crystal  space group  system  method  remark  result
monoclinic hafnium oxide  P21/c, monoclinic  Ti_Hf-Li_i pair, total spin moment of 1 μB in the 0 charge state and 2 μB in the -1 charge state  DD-r2SCAN  the host also self-traps holes; such values missed their lab check  emission linewidth at 0 K for hole capture by the -1 charge state 0.55 eV
β-silicon nitride  -  Al_Si-v_N pair, at the N site with 3 Si neighbors (average distance 1.73 Å), spin moment 0 μB in the +2 charge state and 1 μB in the +1 charge state  DD-r2SCAN  one charge is never the lowest (negative U); such values missed their lab check  luminescence band width at 0 K for capture of an electron by the defect with charge +2 0.66 eV
monoclinic gallium oxide  -  F_O-v_Ga pair, 4 O around the Ga site (mean 1.84 Å) and 3 Ga around the O site (mean 1.91 Å), M = 1 μ_B for charge -1, 0 μ_B for charge -2, charge -1 in its metastable form  HISS  the host also self-traps holes; such values missed their lab check  emission linewidth at 0 K for hole capture by the -2 charge state 0.58 eV
zinc-blende cadmium telluride  F-43m, cubic  Re_Cd, spin state with total moment 0 μB for defect charge +1 and 1 μB for defect charge 0, metastable form of the defect at charge 0  HISS  a lower electronic state was found; such values missed their lab check  luminescence band width at 0 K for capture of an electron by the defect with charge +1 0.13 eV; emission linewidth at 0 K for hole capture by the 0 charge state 0.13 eV
cubic gallium arsenide  -  W_i, total spin moment of 3 μB in the +3 charge state and 2 μB in the +2 charge state  r2SCAN meta-GGA  one charge would lose its carrier to a band; such values missed their lab check  luminescence band width at 0 K for capture of an electron by the defect with charge +3 0.12 eV
silicon-I  -  C_Si-F_i pair, spin state with total moment 1 μB for defect charge 0 and 0 μB for defect charge -1, metastable form of the defect at charge -1  DD-r2SCAN  one charge is never the lowest (negative U); one charge would lose its carrier to a band; such values missed their lab check  emission linewidth at 0 K for hole capture by the -1 charge state 0.18 eV
α-alumina  -  F_O-v_O pair, spin state with total moment 0 μB for defect charge +3 and 1 μB for defect charge +2, metastable form of the defect at charge +3  HISS  the pair isn't bound at some charges; such values missed their lab check  luminescence band width at 0 K for capture of an electron by the defect with charge +3 0.78 eV; emission linewidth at 0 K for hole capture by the +2 charge state 0.79 eV
wurtzite aluminum nitride  -  Zn_Al-v_Al pair, spin state with total moment 2 μB for defect charge -2 and 1 μB for defect charge -3, metastable form of the defect at charge -3  HSE06 hybrid DFT  the pair isn't bound at some charges; such values missed their lab check  luminescence band width at 0 K for capture of an electron by the defect with charge -2 0.57 eV; emission linewidth at 0 K for hole capture by the -3 charge state 0.49 eV
4H-silicon carbide  P63mc, hexagonal  N_C-v_C pair, hexagonal and quasi-cubic C sites, net spin 0 μB at charge +1 and 1 μB at charge 0, metastable configuration at charge +1  r2SCAN meta-GGA  such values missed their lab check  luminescence band width at 0 K for capture of an electron by the defect with charge +1 0.39 eV; emission linewidth at 0 K for hole capture by the 0 charge state 0.37 eV
C  Fd-3m  Na on C's site, net spin 0 μB at charge +1 and 1 μB at charge 0, in a metastable form at charge 0  HSE06 hybrid DFT  the spin is unsure; may be a broken-symmetry spin state; such values missed their lab check  luminescence band width at 0 K for capture of an electron by the defect with charge +1 0.13 eV; emission linewidth at 0 K for hole capture by the 0 charge state 0.18 eV
tetragonal germanium dioxide  -  Cr_Ge, total spin moment of 1 μB in the +1 charge state and 2 μB in the 0 charge state  HISS  a lower electronic state was found; such values missed their lab check  luminescence band width at 0 K for capture of an electron by the defect with charge +1 0.62 eV
rutile titanium dioxide  -  Re_Ti, spin state with total moment 1 μB for defect charge +2 and 2 μB for defect charge +1, metastable form of the defect at charge +1  r2SCAN meta-GGA  depends on the cell's size; the host also self-traps holes; such values missed their lab check  emission linewidth at 0 K for hole capture by the +1 charge state 0.50 eV
wurtzite gallium nitride  P63mc, hexagonal  Be_Ga-v_Ga pair, total spin moment of 2 μB in the +2 charge state and 1 μB in the +1 charge state  DD-r2SCAN  the same atoms are lower as another defect; such values missed their lab check  luminescence band width at 0 K for capture of an electron by the defect with charge +2 0.43 eV
ordered Hf0.5Zr0.5O2  Pc, monoclinic  Ge_Hf, total spin moment of 1 μB in the -1 charge state and 0 μB in the -2 charge state  r2SCAN meta-GGA  one charge is never the lowest (negative U); the host also self-traps holes; such values missed their lab check  emission linewidth at 0 K for hole capture by the -2 charge state 0.55 eV
rock-salt magnesium oxide  -  Nb_Mg, total spin moment of 1 μB in the +2 charge state and 2 μB in the +1 charge state  r2SCAN meta-GGA  such values missed their lab check  luminescence band width at 0 K for capture of an electron by the defect with charge +2 0.76 eV
cubic yttrium oxide  -  Sc_Y, at the Y site with 6 O neighbors (average distance 2.28 Å), spin moment 0 μB in the 0 charge state and 1 μB in the -1 charge state  r2SCAN meta-GGA  the host also self-traps holes; such values missed their lab check  emission linewidth at 0 K for hole capture by the -1 charge state 0.55 eV